Computed values

* TiPd2In (P4/mmm): optB86b-vdW DOS near E_F (about ±0.2 eV) 0.591 states/eV per atom, average Fermi velocity 3.359 10⁵ m/s